1. MgYAuIn in F-43m: DFT (LDA) density of electronic states g(E) within roughly 0.2 eV on either side of the Fermi level 0.348 states/eV per atom, Fermi velocity averaged over the Fermi surface 8.244 10⁵ m/s